Crystal  Symmetry  Method  Result
Bi2O2(TeO3)  #39  r2SCAN+rVV10  in-plane electron mass 0.62 m₀; electron effective mass for density of states calculations 0.92 m₀; conduction-band effective DOS at 300 K 2.2e+19 cm^-3; energy separation to the next conduction band 0.95 eV; hole effective mass 1.8 m₀; hole mass mh along the layers 2.5 m₀
LiGa(NH2)4  #14  r2SCAN+rVV10  in-plane electron mass 0.46 m₀; electron effective mass for density of states calculations 0.46 m₀; conduction-band effective DOS at 300 K 7.9e+18 cm^-3; energy separation to the next conduction band 0.90 eV; hole effective mass 3.0 m₀; hole mass mh along the layers 2.0 m₀
ScSeCl  #59  r2SCAN+rVV10  in-plane electron mass 1.3 m₀; electron effective mass for density of states calculations 3.1 m₀; conduction-band effective DOS at 300 K 1.3e+20 cm^-3; energy separation to the next conduction band 0.00 eV; hole effective mass 0.58 m₀; hole mass mh along the layers 0.39 m₀
GeSbS  Pnna  r2SCAN+rVV10  in-plane electron mass 0.46 m₀; electron effective mass for density of states calculations 1.2 m₀; conduction-band effective DOS at 300 K 3.2e+19 cm^-3; energy separation to the next conduction band 0.00 eV; hole effective mass 1.6 m₀; hole mass mh along the layers 1.6 m₀
CaPbI4  #12  r2SCAN+rVV10  in-plane electron mass 0.35 m₀; electron effective mass for density of states calculations 0.61 m₀; conduction-band effective DOS at 300 K 1.2e+19 cm^-3; energy separation to the next conduction band 0.61 eV; hole effective mass 0.87 m₀; hole mass mh along the layers 0.80 m₀
C7H6ClN5Zn  P21/c  r2SCAN+rVV10  in-plane electron mass 15 m₀; electron effective mass for density of states calculations 11 m₀; conduction-band effective DOS at 300 K 9.4e+20 cm^-3; energy separation to the next conduction band 0.00 eV; hole effective mass 33 m₀; hole mass mh along the layers 35 m₀
Ce2NI3  #12  r2SCAN+rVV10  in-plane electron mass 2.8 m₀; electron effective mass for density of states calculations 2.9 m₀; conduction-band effective DOS at 300 K 1.2e+20 cm^-3; E(next same-spin CB) − E(lowest CB) 0.37 eV; hole effective mass 18 m₀; hole mass mh along the layers 12 m₀
CrPSe2S2  #12  r2SCAN+rVV10  in-plane electron mass 0.58 m₀; electron effective mass for density of states calculations 1.2 m₀; conduction-band effective DOS at 300 K 3.2e+19 cm^-3; E(next same-spin CB) − E(lowest CB) 0.01 eV; hole effective mass 1.0 m₀; hole mass mh along the layers 0.67 m₀
Cd5ZnBr12  C2/m  r2SCAN+rVV10  in-plane electron mass 0.28 m₀; electron effective mass for density of states calculations 0.28 m₀; conduction-band effective DOS at 300 K 3.8e+18 cm^-3; energy separation to the next conduction band 0.97 eV; hole effective mass 3.2 m₀; hole mass mh along the layers 2.7 m₀
TlVI4  #2  r2SCAN+U+rVV10  in-plane electron mass 0.85 m₀; electron effective mass for density of states calculations 2.9 m₀; conduction-band effective DOS at 300 K 1.2e+20 cm^-3; E(next same-spin CB) − E(lowest CB) 1.10 eV; energy separation to the opposite-spin conduction band minimum 1.70 eV; hole effective mass 0.74 m₀